Computed values

Calculations on the rupture of the Si–N bond of Si(OH)₃-NHSiH₃ (a molecular model of silicon nitride) by the OH⁻ anion together with the N(CH₃)₄⁺ cation in water (3 additional explicit water molecules, 1 M preassociated etchant, alternative associative pathway, not the lowest path found) with LC-ωPBE-D3(BJ)/SMD//B3LYP-D4 (remark: this method missed its lab check; ωB97M-V's Si-N barriers are far below those from measured etch rates) yield a ΔG‡(25 °C, largest rise from reactants or any earlier minimum) of 65.7 kJ mol⁻¹. Calculations on the aqueous cleavage of the Si-H bond of Si(SiH3)(PH2)(OH)-H (a cluster model of silicon with phosphorus) by HF (3 added explicit waters, c(etchant) = 1 mol/L, along the associative path) with PBE0-D3(BJ)/SMD//B3LYP-D4 (remark: this method missed its lab check) yield a ΔG‡(25 °C, largest rise from reactants or any earlier minimum) of 57.5 kJ mol⁻¹ and a log10 of the Eyring rate constant per bond (s⁻¹) at 25 °C and 1 M etchant of 2.7. With PBE0-D3(BJ)/SMD//B3LYP-D4, we obtain for acid hydrolysis of the Si–N bond in the SiCN cluster model Si(NH₂)₃-NHSi(CH₃)₃ by aqueous H₃O⁺ (1 M etchant, 3 more waters treated explicitly, associative channel, distinct from the lowest-lying path found) (remark: this method missed its lab check; the vibrations don't confirm a saddle; ωB97M-V's Si-N barriers are far below those from measured etch rates) a ΔG‡(25 °C, largest rise from reactants or any earlier minimum) of 27.5 kJ mol⁻¹. With ωB97M-V/SMD//B3LYP-D4, we obtain for the aqueous cleavage of the Ga-P bond of Ga(OH)2(H2O)-PH2 (a cluster model of GaP) by water (3 further explicit waters, in pure water, hydrolysis) (remark: this method missed its lab check; the metal has fewer neighbors than in many solids, so may react far more easily than its film; the metal may hold too few waters; ωB97M-V's barriers on metals are below measured ones) a ΔG‡(25 °C, largest rise from reactants or any earlier minimum) of 71.9 kJ mol⁻¹ and a lg(k/s⁻¹) per bond from Eyring theory in pure H2O at 25 °C of 0.2.